When O on P's site in zinc-blende AlP [F-43m] (charge -1, O relaxed off the site) is calculated with r2SCAN, the O displacement from the ideal lattice site is 0.84 Å.
We ran r2SCAN on a substitutional O impurity in germanium (Ge) (defect charge -1, 1 unpaired spin, O shifted off its lattice site, akin to an interstitial-vacancy complex) and found that its O displacement from the ideal lattice site is 1.06 Å.
We ran r2SCAN on an O atom occupying a P lattice site in zinc-blende boron phosphide (in the q = +1 charge state) and found that its O displacement from the ideal lattice site is 0.35 Å.
When O on C's site in 4H-SiC [P63mc] (4H polytype, hexagonal (h) C site, charge +2) is calculated with r2SCAN, the O displacement from the ideal lattice site is 0.01 Å.
We ran r2SCAN on an O atom occupying a P lattice site in indium phosphide (InP) (in the q = -1 charge state) and found that its O displacement from the ideal lattice site is 0.00 Å.